the reaction CH3CH(CH3)OH* → CH3C(CH3)OH* + H* on Mo(110) precovered with 3.6 PF3 per nm², 1.12 nm² cell | RPBE//rev-vdW-DF2 (remark: any barrier to entering the layer is left out) | transition-state energy relative to the gas-phase reactant: 1.16 eV
CH3CH2I(ad) → C2H5(ad) + I(ad) on EtCp/Ru(0001) (EtCp precoverage 1.9 × 10¹⁴ cm⁻²), supercell area of 1.59 nm² | r²SCAN+rVV10//rev-vdW-DF2 (remark: the same calculation in rev-vdW-DF2 missed its lab check on clean surfaces' barriers; any barrier to entering the layer is left out; further bonds break past the saddle) | transition-state energy relative to the gas-phase reactant: -1.19 eV
surface reaction RhF6_ads → RhF5_ads + F_ads on Rh(111) with 9.9 × 10¹⁴ cm⁻² of preadsorbed H, supercell area of 1.01 nm² | optB88-vdW//rev-vdW-DF2 (remark: the same calculation in rev-vdW-DF2 missed its lab check on clean surfaces' barriers; any barrier to entering the layer is left out) | transition-state energy relative to the gas-phase reactant: -3.51 eV
the reaction CH3CH2OH* → CH3CH2O* + H* on Ir(111) precovered with 2.5 Me-amd per nm², 1.61 nm² cell, Me-amd: N,N'-dimethylacetamidinate | RPBE//rev-vdW-DF2 (remark: any barrier to entering the layer is left out) | transition-state energy relative to the gas-phase reactant: 0.97 eV